DFT results

Calculations on interstitial H near the interface of HfO2 on GaAs(110) (1.9 Å into the GaAs from interface 2, the lower (110) face of GaAs against HfO2, bonded to 1 As + 1 Ga at charge +1, bonded to 1 Ga at charge -1) with HSE06 (remark: one site in one model; includes a wider rearrangement of the stack; not converged with the cell's size; its depth differs with its charge; this method missed its lab check; includes rebonding) yield a mass-weighted displacement ΔQ between the charge states (+1/-1) of 19.3 amu^½ Å.
Calculations on the reaction Zn-O + HCl → Zn-Cl + H-O of one molecule with one Zn-O bond in Zn2SiO4 in non-crystalline form (for a single typical 1.87 Å bond, target Zn 4-fold coordinated by O, leaving O attached to 1 Si and 2 Zn at 111° and 127° to the bond) with r2SCAN+rVV10 (remark: a learned potential made the glass; other bonds change too; the molecule falls apart with no barrier; the attacked bond doesn't fully break; includes a lasting rearrangement of the glass) yield a zero-point correction to the reaction energy (from the free gas and the empty glass) of 0.10 eV.
Calculations on a surface O atom (bonded to H and Si, and to Ti of the adsorbate; 3.3 Å below the adsorbate-free surface's top heavy atom) beside intact adsorbed TiBr4 on SiO2(101) (α-cristobalite, OSiMe3: 2.4 nm⁻², OH: 2.4 nm⁻²) (adsorbed at a surface density of 0.61 × 10¹⁴ per cm²) with r2SCAN+rVV10 (remark: one of several forms of this termination) yield a bond length O-H of 0.97 Å, a bond length O-Si of 1.67 Å and a bond length O-Ti (to the adsorbate) of 2.27 Å.
Calculations on Hf(CH3)* + CH3* formation from Hf(CH3)2* on the (210) plane of HfSi with a terminating Si layer (unit cell edges b < c < a) with optB88-vdW//rev-vdW-DF2 (remark: the same calculation in rev-vdW-DF2 missed its lab check) yield an activation barrier from the adsorbed reactant of 1.37 eV.